Simulation summary

CoSi3P3 (Cm), (001) surface, no spin
functional: r2SCAN
remark: may be polar
surface energy σ: 1.4 J m⁻²

Zr2Al5Ge (Cmmm), (110) surface
functional: PBEsol
surface energy σ: 1.6 J m⁻²

Ni3O20Ta7(001) slab (No. 2)
functional: r2SCAN
surface energy σ: 1.2 J m⁻²

Bi8Ni4Pb4Rb(100) slab (No. 4), no spin
functional: r2SCAN
surface energy σ: 0.1 J m⁻²